DFT results

In experiments on FeCO3 (R-3c), the bulk modulus is 117 GPa (siderite, 300 K). We ran HSEsol, Reuss's bound, as under hydrostatic pressure on siderite (FeCO3) in R-3c and found that its bulk modulus K is 125 GPa.